[vdW-DF2] BiSbTe3, neutral Te-on-Sb antisite in a sheet, 20-atom cell: computed energy of the lowest unoccupied state relative to the highest occupied state = 0.000 eV
[GGA-PBE] tetragonal HfSnGe2O8 [I-4, tetragonal], F replacing O (F_O) (2-fold site), 12.5% F substitution: computed energy of the lowest unoccupied state relative to the highest occupied state = 0.000 eV
[r2SCAN meta-GGA] monoclinic WMoSi4 [P2, monoclinic]: computed energy of the lowest unoccupied state relative to the highest occupied state = 0.041 eV
[HSE06 hybrid DFT] trigonal In2GaN3 [P3m1, trigonal], Cd replacing In (Cd_In) (site 1 of 4), 25% Cd substitution: computed energy of the lowest unoccupied state relative to the highest occupied state = 0.000 eV
[WC] trigonal Ga3Al5As4Sb4 [P3m1, trigonal], Be replacing Al (Be_Al) (site 4 of 5), 20% Be substitution: computed energy of the lowest unoccupied state relative to the highest occupied state = 0.000 eV
[GGA-PBEsol] trigonal GaAlAsSb [P3m1, trigonal], Zn replacing Ga (Zn_Ga) (site 1 of 4), 1/12 substitution: computed energy of the lowest unoccupied state relative to the highest occupied state = 0.000 eV
[rVV10] monoclinic Sb4Se3Te3 [C2/m, monoclinic], Cl replacing Se (Cl_Se) (6-fold site), 16.7% Cl substitution: computed energy of the lowest unoccupied state relative to the highest occupied state = 0.000 eV
[DFT-LDA] Hg2SeS [P-4m2], neutral Hg-on-Se antisite, 32-atom cell: computed energy of the lowest unoccupied state relative to the highest occupied state = 0.036 eV
[optB88-vdW] trigonal In4Se3S [P3m1, trigonal], Zn replacing In (Zn_In) (site 4 of 4), 1/16 substitution: computed energy of the lowest unoccupied state relative to the highest occupied state = 0.000 eV
[WC] tetragonal InTe: computed energy of the lowest unoccupied state relative to the highest occupied state = 0.000 eV
[GGA-PBEsol] tetragonal NaZnAs [P4/nmm, tetragonal], neutral As vacancy (V_As), 24-atom simulation cell: computed energy of the lowest unoccupied state relative to the highest occupied state = 0.000 eV
[PBE+D3(BJ)] InGa3Se4 [P3m1], Ge substituting for Ga (site 2 of 3), 1 in 12 (remark: doubtful: the moment doesn't fit the electron count, so bands are partly filled on this k-mesh): computed energy of the lowest unoccupied state relative to the highest occupied state = 0.000 eV